DFT results

[ωB97X-D3(BJ)] transition state for the gas-phase protolysis reaction BCl3 + HN(CH3)2 → BCl2N(CH3)2 + HCl, on the singlet potential energy surface: distance between the B and Cl atoms of the bond being broken = 2.74 Å, Mayer bond index of the breaking B···Cl bond = 0.28, distance between the H and N atoms of the bond being broken = 1.17 Å, Mayer bond index of the breaking H···N bond = 0.53, incipient B–N bond distance = 1.51 Å, BO_Mayer(B–N) of the forming bond = 0.99